Simulation summary

- OsF7 [P-1]: r²SCAN+rVV10 E_coh with spin-orbit coupling 3.55 eV/atom
- Rb3IrO2 [Pnnm]: r²SCAN+rVV10 E_coh with spin-orbit coupling 3.51 eV/atom